amorphous HfO2 with 6.7 OH per nm², reaction Hf(NMe2)4 → HfC8H24N4(H)* (in which the surface's O-H bond parts, with what it took from the surface in brackets; Hf(NMe2)4 = tetrakis(dimethylamido)hafnium) at a full inhibitor layer of imidazole (bound by imidazole + OH* → C3H3N2* + H2O; 3.3 per nm²), 1.19 nm² cell, gas at 10 Pa / transition-state theory on HSE06-D3(BJ)//r²SCAN+rVV10 (remark: not checked against measurements; from a constrained structure, not a true saddle; one patch of a glass that a learned potential made; the product can fall back, so it assumes a further step that takes 1 s; the true top may be higher; with estimated vibrations) / log10 of the net turnover frequency in s⁻¹ at 150 °C, neglecting competing reactions 0.3 / log10 of the net turnover frequency in s⁻¹ at 250 °C, neglecting competing reactions -3.6 / log10 of the net turnover frequency in s⁻¹ at 350 °C, neglecting competing reactions -6.3